Simulation summary

Mg4La3 in I4/mmm, neutral La interstitial, 35-atom cell by DFT (PBEsol) → DOS near E_F (about ±0.4 eV) 0.901 states/eV per atom